α-cristobalite SiO2(101) with 4.9 Q³ silanols/nm², surface O atom (bonded to H and Si, and to Hf of the adsorbate; level with the adsorbate-free surface's top heavy atom) beside the adsorbed product of the step O-HfCl3* + NH3 → O-HfCl2(NH2)* + HCl (earlier: HfCl4 binds at O-H and loses Cl as HCl), coverage = 0.61/nm2
functional: r²SCAN+rVV10
remark: the product may have lower forms
bond length O-H: 0.97 Å
bond length O-Si: 1.67 Å
bond length O-Hf (to the adsorbate): 2.37 Å